Calculated properties

[r²SCAN] ordered Sr0.25Ca0.75Au in P4/mmm, #123, Mössbauer signal from 197Au nuclei: electric quadrupole splitting at the gold nucleus = 0.44 mm/s, EFG tensor eigenvalue Vzz for Au = 3.93 ×10²¹ V/m², (Vxx − Vyy)/Vzz at the Au site = 0.58
[r²SCAN+rVV10] Ba2IrNSe in P4/mmm, #123, Mössbauer signal from 193Ir nuclei: electric quadrupole splitting at the iridium nucleus = -9.44 mm/s, EFG tensor eigenvalue Vzz for Ir = -61.2 ×10²¹ V/m², (Vxx − Vyy)/Vzz at the Ir site = 0.00
[r²SCAN] Ce2Ir2Pb in P4/mbm, 193Ir Mössbauer spectrum: electric quadrupole splitting at the iridium nucleus = 4.21 mm/s, EFG tensor eigenvalue Vzz for Ir = 26.8 ×10²¹ V/m², (Vxx − Vyy)/Vzz at the Ir site = 0.34
[r²SCAN] MgIr2Cu in C2/m, #12, Mössbauer signal from 193Ir nuclei: electric quadrupole splitting at the iridium nucleus = 1.02 mm/s, EFG tensor eigenvalue Vzz for Ir = 5.87 ×10²¹ V/m², (Vxx − Vyy)/Vzz at the Ir site = 0.88
[r²SCAN] Ti8IrAl2 in Immm, 193Ir Mössbauer spectrum: electric quadrupole splitting at the iridium nucleus = 4.38 mm/s, EFG tensor eigenvalue Vzz for Ir = 27.8 ×10²¹ V/m², (Vxx − Vyy)/Vzz at the Ir site = 0.34
[r²SCAN+rVV10] Cs2MnAuBr6 in I4/mmm, #139, Mössbauer signal from 197Au nuclei: electric quadrupole splitting at the gold nucleus = 0.48 mm/s, EFG tensor eigenvalue Vzz for Au = 4.51 ×10²¹ V/m², (Vxx − Vyy)/Vzz at the Au site = 0.00
[r²SCAN] V4AuGa in Cmmm, 197Au Mössbauer spectrum: electric quadrupole splitting at the gold nucleus = -1.70 mm/s, EFG tensor eigenvalue Vzz for Au = -16.0 ×10²¹ V/m², (Vxx − Vyy)/Vzz at the Au site = 0.02
[r²SCAN] Sr2Au2Zn in Immm, #71, Mössbauer signal from 197Au nuclei: electric quadrupole splitting at the gold nucleus = 2.37 mm/s, EFG tensor eigenvalue Vzz for Au = 22.4 ×10²¹ V/m², (Vxx − Vyy)/Vzz at the Au site = 0.01
[r²SCAN] YAu4 in I4/m, #87, Mössbauer signal from 197Au nuclei: electric quadrupole splitting at the gold nucleus = -0.91 mm/s, EFG tensor eigenvalue Vzz for Au = -8.18 ×10²¹ V/m², (Vxx − Vyy)/Vzz at the Au site = 0.53
[r²SCAN] Pd6AuSb in P-6m2, #187, Mössbauer signal from 197Au nuclei: electric quadrupole splitting at the gold nucleus = 0.28 mm/s, EFG tensor eigenvalue Vzz for Au = 2.64 ×10²¹ V/m², (Vxx − Vyy)/Vzz at the Au site = 0.00
[r²SCAN] Sc2IrSn in P4/mmm, 193Ir Mössbauer spectrum: electric quadrupole splitting at the iridium nucleus = 0.49 mm/s, EFG tensor eigenvalue Vzz for Ir = 3.16 ×10²¹ V/m², (Vxx − Vyy)/Vzz at the Ir site = 0.00
[r²SCAN] BaAu4In4 in P42/nmc, 197Au Mössbauer spectrum: electric quadrupole splitting at the gold nucleus = -1.27 mm/s, EFG tensor eigenvalue Vzz for Au = -11.9 ×10²¹ V/m², (Vxx − Vyy)/Vzz at the Au site = 0.25
[r²SCAN] SrLaAuZn in P4mm, #99, Mössbauer signal from 197Au nuclei: electric quadrupole splitting at the gold nucleus = -1.43 mm/s, EFG tensor eigenvalue Vzz for Au = -13.5 ×10²¹ V/m², (Vxx − Vyy)/Vzz at the Au site = 0.00
[r²SCAN] HfIr4Zn2Ga in P4/mmm, 193Ir Mössbauer spectrum: electric quadrupole splitting at the iridium nucleus = 0.51 mm/s, EFG tensor eigenvalue Vzz for Ir = 3.25 ×10²¹ V/m², (Vxx − Vyy)/Vzz at the Ir site = 0.29
[r²SCAN] Hf10AuSn7 in P-31m, 197Au Mössbauer spectrum: electric quadrupole splitting at the gold nucleus = -0.67 mm/s, EFG tensor eigenvalue Vzz for Au = -6.35 ×10²¹ V/m², (Vxx − Vyy)/Vzz at the Au site = 0.00
[r²SCAN] Ho3Ir2Ge3 in Cmcm, #63, Mössbauer signal from 193Ir nuclei: electric quadrupole splitting at the iridium nucleus = 4.17 mm/s, EFG tensor eigenvalue Vzz for Ir = 27.0 ×10²¹ V/m², (Vxx − Vyy)/Vzz at the Ir site = 0.06
[r²SCAN] NaBi2IrO6 in P2_1/c, #14, Mössbauer signal from 193Ir nuclei: electric quadrupole splitting at the iridium nucleus = 0.59 mm/s, EFG tensor eigenvalue Vzz for Ir = 3.51 ×10²¹ V/m², (Vxx − Vyy)/Vzz at the Ir site = 0.76
[r²SCAN] Cu7Ag2Au2 in P-1, 197Au Mössbauer spectrum: electric quadrupole splitting at the gold nucleus = -1.27 mm/s, EFG tensor eigenvalue Vzz for Au = -11.1 ×10²¹ V/m², (Vxx − Vyy)/Vzz at the Au site = 0.67
[r²SCAN] Ca2Ir3Ge in R-3m, 193Ir Mössbauer spectrum: electric quadrupole splitting at the iridium nucleus = -3.53 mm/s, EFG tensor eigenvalue Vzz for Ir = -22.8 ×10²¹ V/m², (Vxx − Vyy)/Vzz at the Ir site = 0.12
[r²SCAN] Ti4AuGaN2 in P-6m2, 197Au Mössbauer spectrum: electric quadrupole splitting at the gold nucleus = -3.87 mm/s, EFG tensor eigenvalue Vzz for Au = -36.5 ×10²¹ V/m², (Vxx − Vyy)/Vzz at the Au site = 0.00
[r²SCAN] Y6AuSe5 in C2/m, #12, Mössbauer signal from 197Au nuclei: electric quadrupole splitting at the gold nucleus = 0.43 mm/s, EFG tensor eigenvalue Vzz for Au = 3.93 ×10²¹ V/m², (Vxx − Vyy)/Vzz at the Au site = 0.46
[r²SCAN] Cs5Au4At in I4/m, #87, Mössbauer signal from 197Au nuclei: electric quadrupole splitting at the gold nucleus = 0.08 mm/s, EFG tensor eigenvalue Vzz for Au = 0.74 ×10²¹ V/m², (Vxx − Vyy)/Vzz at the Au site = 0.42
[r²SCAN] Ta2NbIr in P4_2/mmc, #131, Mössbauer signal from 193Ir nuclei: electric quadrupole splitting at the iridium nucleus = 0.68 mm/s, EFG tensor eigenvalue Vzz for Ir = 4.07 ×10²¹ V/m², (Vxx − Vyy)/Vzz at the Ir site = 0.73
[r²SCAN] AuRu(SO4)2 in P-1, #2, Mössbauer signal from 197Au nuclei: electric quadrupole splitting at the gold nucleus = -2.88 mm/s, EFG tensor eigenvalue Vzz for Au = -26.3 ×10²¹ V/m², (Vxx − Vyy)/Vzz at the Au site = 0.45
[r²SCAN] LaIrAuSn2 in P2_1/m, #11, Mössbauer signal from 193Ir nuclei: electric quadrupole splitting at the iridium nucleus = 0.14 mm/s, EFG tensor eigenvalue Vzz for Ir = 0.87 ×10²¹ V/m², (Vxx − Vyy)/Vzz at the Ir site = 0.31
[r²SCAN+rVV10] BaAu2SnTe4 in I222, #23, Mössbauer signal from 197Au nuclei: electric quadrupole splitting at the gold nucleus = -3.95 mm/s, EFG tensor eigenvalue Vzz for Au = -37.1 ×10²¹ V/m², (Vxx − Vyy)/Vzz at the Au site = 0.17
[r²SCAN] La4Au2N in Cmce, 197Au Mössbauer spectrum: electric quadrupole splitting at the gold nucleus = -3.00 mm/s, EFG tensor eigenvalue Vzz for Au = -25.9 ×10²¹ V/m², (Vxx − Vyy)/Vzz at the Au site = 0.76
[r²SCAN] Ta6Nb3Au in P2_1/m, #11, Mössbauer signal from 197Au nuclei: electric quadrupole splitting at the gold nucleus = 0.70 mm/s, EFG tensor eigenvalue Vzz for Au = 6.60 ×10²¹ V/m², (Vxx − Vyy)/Vzz at the Au site = 0.04
[r²SCAN] Ba4AuZn2 in Cmcm, 197Au Mössbauer spectrum: electric quadrupole splitting at the gold nucleus = -1.19 mm/s, EFG tensor eigenvalue Vzz for Au = -11.2 ×10²¹ V/m², (Vxx − Vyy)/Vzz at the Au site = 0.03
[r²SCAN] IrPt2Ag in R-3m, #166, Mössbauer signal from 193Ir nuclei: electric quadrupole splitting at the iridium nucleus = 0.43 mm/s, EFG tensor eigenvalue Vzz for Ir = 2.79 ×10²¹ V/m², (Vxx − Vyy)/Vzz at the Ir site = 0.00
[r²SCAN] CaRhIrP2 in C2/m, #12, Mössbauer signal from 193Ir nuclei: electric quadrupole splitting at the iridium nucleus = 1.41 mm/s, EFG tensor eigenvalue Vzz for Ir = 8.24 ×10²¹ V/m², (Vxx − Vyy)/Vzz at the Ir site = 0.84
[r²SCAN] ScIr3B3 in P6_3/m, #176, Mössbauer signal from 193Ir nuclei: electric quadrupole splitting at the iridium nucleus = 2.50 mm/s, EFG tensor eigenvalue Vzz for Ir = 16.1 ×10²¹ V/m², (Vxx − Vyy)/Vzz at the Ir site = 0.24